DFT results

formula	case	functional	remark	migration barrier of the pair of substitutional In and a vacancy on Cu sites (along [-101]) [eV]
in-plane In diffusion at the Cu(111)/TiN(111) coincidence interface (Ti-terminated TiN)	4:3 coincidence cell, rotation angle 30°, TiN strained by -2.4% and -2.4%	r2SCAN meta-GGA	this method missed its lab check; an idealized interface	0.78